Computed values

Crystal	Symmetry	Theory	Remark	E_mix (ref. K3BP2 and K3BAs2, both C2/c) [meV atom⁻¹]
K3BAsP	Cc	HSE06	doubtful: it includes the strain energy of another functional's geometry	-0.425